Calculated properties

When the (100) surface of Ag7Cu (Cmmm) (11.7 Å film) is calculated with r2SCAN, the mean nearest-neighbor separation is 2.740 Å, the distance between the top and bottom atomic planes of the slab is 11.17 Å and the minimum interatomic distance is 2.658 Å.
When the hexagonal BaHfAu2Ga2(11-20) surface (P-6m2) (8.9 Å thick film) is calculated with r2SCAN, the mean nearest-neighbor separation is 2.764 Å, the distance between the top and bottom atomic planes of the slab is 7.376 Å and the minimum interatomic distance is 2.519 Å.
We ran PBEsol on the tetragonal IrCo2Pt(100) surface (P4/nmm) (3.7 Å thick film) and found that its mean nearest-neighbor separation is 2.413 Å, its distance between the top and bottom atomic planes of the slab is 1.944 Å and its minimum interatomic distance is 2.343 Å.
When the rhombohedral TaCoNiSi3(11-20) surface (R3m) (7.7 Å thick film) is calculated with r2SCAN, the mean nearest-neighbor separation is 2.291 Å, the distance between the top and bottom atomic planes of the slab is 5.893 Å and the minimum interatomic distance is 2.244 Å.
We ran r2SCAN on the (100) surface of CsGaP (Immm) (3.8 Å film) and found that its mean nearest-neighbor separation is 2.574 Å, its distance between the top and bottom atomic planes of the slab is 3.461 Å and its minimum interatomic distance is 2.083 Å.
We ran r2SCAN on the orthorhombic In3B2PAs4(100) surface (Imm2) (7.6 Å thick film) and found that its mean nearest-neighbor separation is 2.279 Å, its distance between the top and bottom atomic planes of the slab is 6.989 Å and its minimum interatomic distance is 1.926 Å.
When the tetragonal Ca4In2O(001) surface (I41/amd) (20.5 Å thick film) is calculated with r2SCAN, the mean nearest-neighbor separation is 2.651 Å, the distance between the top and bottom atomic planes of the slab is 18.97 Å and the minimum interatomic distance is 2.333 Å.
We ran r2SCAN on the hexagonal Zr2V3Ir(10-10) surface (P63/mmc) (13.3 Å thick film) and found that its mean nearest-neighbor separation is 2.642 Å, its distance between the top and bottom atomic planes of the slab is 11.82 Å and its minimum interatomic distance is 2.382 Å.
We ran r2SCAN on the tetragonal molybdenum monophosphide(110) surface (I41md) (6.8 Å thick film) and found that its mean nearest-neighbor separation is 2.362 Å, its distance between the top and bottom atomic planes of the slab is 5.723 Å and its minimum interatomic distance is 2.289 Å.
When the trigonal LaTiNi2Ge2(11-20) surface (P-3m1) (4.1 Å thick film) is calculated with r2SCAN, the mean nearest-neighbor separation is 2.455 Å, the distance between the top and bottom atomic planes of the slab is 2.197 Å and the minimum interatomic distance is 2.289 Å.
We ran r2SCAN on the tetragonal BaSr4Ca(101) surface (P4/mmm) (13.3 Å thick film) and found that its mean nearest-neighbor separation is 4.091 Å, its distance between the top and bottom atomic planes of the slab is 12.09 Å and its minimum interatomic distance is 3.976 Å.
We ran r2SCAN+rVV10 on a sheet of MnAsS4 (C2/m) (2 layers) and found that its mean nearest-neighbor separation is 2.337 Å, its thickness d from the bottommost to the topmost atom is 8.495 Å and its average interlayer spacing is 5.769 Å.
We ran r2SCAN on the tetragonal La2Ni2Ag(101) surface (P4/mbm) (11.8 Å thick film) and found that its mean nearest-neighbor separation is 2.624 Å, its distance between the top and bottom atomic planes of the slab is 11.20 Å and its minimum interatomic distance is 2.357 Å.
We ran PBEsol on a thin film exposing the (11-20) face of Rb4BeP2 (thickness: approx. 9 Å, indexing: ordered cell, substitution: Sn for outermost Be) and found that its mean nearest-neighbor separation is 2.875 Å, its thickness d from the bottommost to the topmost atom is 7.988 Å and its distance from a substituted site to the nearest host atom in the film is 2.510 Å.
When the tetragonal Ti2CoCu(110) surface (P4mm) (8.6 Å thick film) is calculated with r2SCAN (remark: doubtful), the mean nearest-neighbor separation is 2.442 Å, the distance between the top and bottom atomic planes of the slab is 6.535 Å and the minimum interatomic distance is 2.351 Å.
We ran r2SCAN on the (110) surface of Ta2NbRu (Fm-3m) (9.0 Å film) and found that its mean nearest-neighbor separation is 2.688 Å, its distance between the top and bottom atomic planes of the slab is 7.065 Å and its minimum interatomic distance is 2.632 Å.